First-principles data

2H-phase MoTe2 (P63/mmc) with 6.25% substitution of O for Te (dopant density 1.6×10²¹ cm⁻³), layered bulk crystal, periodic neutral dopants, pristine r2SCAN+rVV10 cell, no SOC by r2SCAN on r2SCAN+rVV10 geometries (remark: not checked against measurements) -> shift on doping of the lowest level into which the valence band edge splits -0.436 eV, spectral weight of the lowest level into which the valence band edge splits 28 %, shift on doping of the second-lowest level into which the valence band edge splits 0.331 eV, spectral weight of the second-lowest level into which the valence band edge splits 61 %
ZnO (hexagonal, P63mc) with 6.25% Mn occupancy on the Zn site (2.6×10²¹ cm⁻³), without spin-orbit coupling, periodic arrangement of neutral dopant atoms, undoped bulk r2SCAN cell dimensions by r²SCAN (remark: not checked against measurements; the valence band edge is ill-defined) -> shift on doping of the lowest level into which the valence band edge splits (majority spin) -0.117 eV, spectral weight of the lowest level into which the valence band edge splits (majority spin) 69 %, shift on doping of the second-lowest level into which the valence band edge splits (majority spin) 1.129 eV, spectral weight of the second-lowest level into which the valence band edge splits (majority spin) 22 %
GaN (hexagonal, P63mc) with 6.25% Bi occupancy on the N site (2.7×10²¹ cm⁻³), without spin-orbit coupling, periodic arrangement of neutral dopant atoms, undoped bulk r2SCAN cell dimensions by HSE06 on r2SCAN geometries (remark: not checked against measurements) -> shift on doping of the lowest level into which the valence band edge splits -0.736 eV, spectral weight of the lowest level into which the valence band edge splits 9 %, shift on doping of the second-lowest level into which the valence band edge splits -0.212 eV, spectral weight of the second-lowest level into which the valence band edge splits 64 %, shift on doping of the third-lowest level into which the valence band edge splits 2.730 eV, spectral weight of the third-lowest level into which the valence band edge splits 15 %
cubic SrTiO3 (Pm-3m) with Mo on 6.25% of the Ti sites (1.0×10²¹ cm⁻³), periodic array of neutral dopants, at the undoped r2SCAN lattice, site symmetry m-3m, no spin-orbit coupling by TASK on r2SCAN geometries (remark: not checked against measurements; another form is close in energy, and other methods may prefer it; its carriers are neither clearly free nor bound) -> shift on doping of the lowest level into which the valence band edge splits (minority spin) -0.152 eV, spectral weight of the lowest level into which the valence band edge splits (minority spin) 9 %, shift on doping of the second-lowest level into which the valence band edge splits (minority spin) -0.050 eV, spectral weight of the second-lowest level into which the valence band edge splits (minority spin) 90 %
Mg-doped AlP (F-43m, 7.6×10²⁰ cm⁻³, 3.12% of Al sites substituted), without spin-orbit coupling, periodic arrangement of neutral dopant atoms, undoped bulk r2SCAN cell dimensions by HSE06 on r2SCAN geometries (remark: not checked against measurements) -> shift on doping of the lowest level into which the valence band edge splits -0.435 eV, spectral weight of the lowest level into which the valence band edge splits 8 %, shift on doping of the second-lowest level into which the valence band edge splits 0.107 eV, spectral weight of the second-lowest level into which the valence band edge splits 91 %
Zn2SnO4 (P4122) with 12.5% of the Sn sites occupied by Zr (1.5×10²¹ cm⁻³), without spin-orbit coupling, periodic arrangement of neutral dopant atoms, undoped bulk r2SCAN cell dimensions by HSE06 on r2SCAN geometries (remark: not checked against measurements) -> shift on doping of the lowest level into which the valence band edge splits -0.080 eV, spectral weight of the lowest level into which the valence band edge splits 10 %, shift on doping of the second-lowest level into which the valence band edge splits 0.004 eV, spectral weight of the second-lowest level into which the valence band edge splits 88 %